Calculations on substitutional Ge on Cu sites at the (112)[1-10] symmetric tilt grain boundary of θ-phase CuAl2 (areal solute density 1/0.83 nm⁻²) with r2SCAN (remark: not checked against measurements) yield a segregation energy from a substitutional site in bulk CuAl2 (negative if bound) (most stable site) of -0.05 eV.

With RPBE, we obtain for Co substituting for Cu at the coincidence interface of Al-terminated θ-CuAl2(001) with Ta-terminated WC-type TaN(0001) (interfacial solute density of one atom per 1.08 nm², 3:15 surface cells in coincidence at 15°, TaN side strained by 0.1% and -3.7%) (remark: not checked against measurements; an idealized interface, with no sites tried inside the TaN) a segregation energy from a substitutional site in bulk CuAl2 (negative if bound) (most stable site) of -0.36 eV.